Simulation summary

compound; space group; system; theory; remark; γ_surf [J/m^2]
Al3Hf2Ta2; P6/mmm, hexagonal; (21-31)-oriented surface; r2SCAN meta-GGA; -; 2.24
η-OPd2Zr4; -; (100)-oriented surface; DFT (PBEsol); -; 1.96
Cd9La11Ru4; Cmmm, orthorhombic; (010)-oriented surface; r2SCAN meta-GGA; -; 0.82
Bi2Ti4Zn; I4/mcm, tetragonal; (100)-oriented surface; r2SCAN meta-GGA; -; 1.23
ludwigite-type AlBNi2O5; -; (001)-oriented surface; r2SCAN+U; -; 1.35
O3SiV; C2/c, monoclinic; (22-1)-oriented surface; r2SCAN+U; -; 1.26
In2IrLa; Cmcm, orthorhombic; (130)-oriented surface; r2SCAN meta-GGA; -; 0.90
LaOS; Cmce, orthorhombic; (111)-oriented surface; r2SCAN meta-GGA; -; 0.81
Fe3Ni2; R-3m, rhombohedral; (11-20)-oriented surface; r2SCAN meta-GGA; -; 2.19
MnSiZr; Pnma, orthorhombic; (112)-oriented surface; r2SCAN+rVV10; -; 2.24
Hf2PdSb3; P-4m2, tetragonal; (113)-oriented surface; DFT (PBEsol); -; 1.12
As3Cu2Gd2O; P21/m, monoclinic; (013)-oriented surface; r2SCAN meta-GGA; -; 0.96
Ba3GeO5; I4/mcm, tetragonal; (101)-oriented surface; r2SCAN meta-GGA; may be polar; 1.01
BaF8Sc2; C2/m, monoclinic; (11-1)-oriented surface; r2SCAN meta-GGA; may be polar; 1.28
GeSc4Te3; Cmmm, orthorhombic; (201)-oriented surface; r2SCAN meta-GGA; -; 0.49
GaInS2Se; Cc, monoclinic; (010)-oriented surface; r2SCAN meta-GGA; -; 0.36